Calculated properties

crystal & functional & remark & log10 of the compensating charge density in e/cm³ \\
\hline
WS2 doped to 10^20.7 cm⁻³ with tantalum, grown at 600 °C in 10^−3.5 bar of hydrogen with the anion chemical potential a fraction 0.7 of the way from the anion-poor to the anion-rich limit, and subsequently annealed at 425 °C & VASP (PBEsol) & hydrogen from H2 or its compound with the anion, whichever gives it the lower chemical potential; an upper limit & 12 \\
Cu2O doped to 10^18 cm⁻³ with lithium, grown at 600 °C in 10^−1 bar of hydrogen with the anion chemical potential a fraction 0 of the way from the anion-poor to the anion-rich limit, and subsequently annealed at 400 °C & HSE06 defect energies with PBEsol corrections & hydrogen from H2 or its compound with the anion, whichever gives it the lower chemical potential; an upper limit & 12 \\
as-grown Ge:Ga (Ga concentration 10^19.95 cm⁻³, growth at 600 °C) & HSE (25% exact exchange in Si, 33% in Ge) defect energies with mass action & an upper limit & 12 \\